DFT results

Pd2AlGe in P2_1/m by r2SCAN meta-GGA → formation energy -0.58 eV per atom
Sr24YSi7O8 in Pm by r2SCAN+rVV10 → formation energy -1.41 eV per atom
Zr8N9 in P-3m1 by r2SCAN meta-GGA → formation energy -1.83 eV per atom
Co2Ni2Cu5C in P3m1 by r2SCAN meta-GGA → formation energy 0.07 eV per atom
Ta4Se9 in R3m by r2SCAN+D4 → formation energy -0.77 eV per atom
SrVSi2O6 in C2/c by r2SCAN meta-GGA → formation energy -3.00 eV per atom
Sr2TeSe5 in Cmm2 by r2SCAN meta-GGA → formation energy -1.13 eV per atom
La3Pt4 in R-3, no spin by r2SCAN meta-GGA → formation energy -1.24 eV per atom
WMoSe4 in Ama2 by r2SCAN+rVV10 → formation energy -0.66 eV per atom
Ba2Sc10Mg6Zr14SiC19 in P-3m1 by r2SCAN meta-GGA → formation energy -0.71 eV per atom
KHf3N4 in R-3m by r2SCAN+rVV10 → formation energy -1.75 eV per atom
TiGeF6 in P1 by r2SCAN meta-GGA → formation energy -3.09 eV per atom
NiGeO4 in Pnma by r2SCAN+rVV10 → formation energy -1.39 eV per atom
Cs7Mo3O13 in P2_1/m by r2SCAN+U → formation energy -2.08 eV per atom
LiPdBi in P6_3/mmc by r2SCAN+rVV10 → formation energy -0.43 eV per atom
In4Sn3Ta3S20 in Pm by r2SCAN meta-GGA → formation energy -0.68 eV per atom
BaAgCuSiSe4 in I-4 by r2SCAN meta-GGA → formation energy -0.91 eV per atom
Li2CoN in P4/mmm by r2SCAN meta-GGA → formation energy -0.35 eV per atom
Hf3N2Te in P6_3/mmc by r2SCAN meta-GGA → formation energy -1.28 eV per atom
Sc4NiSi8 in Pmm2 by r2SCAN meta-GGA → formation energy -0.58 eV per atom
NiZn2 in P-3m1 by r2SCAN meta-GGA → formation energy -0.15 eV per atom
Cs12Ag5BiCuV5Te24 in P1 by r2SCAN+rVV10 → formation energy -0.72 eV per atom
GdSnI8O23F in P1 by r2SCAN+rVV10 → formation energy -0.76 eV per atom
CeSi2 in P6/mmm by r2SCAN meta-GGA → formation energy -0.67 eV per atom; vs measured: CeSi2 (I41/amd): formation enthalpy -218 kJ/mol, or -0.752 eV/atom (298 K)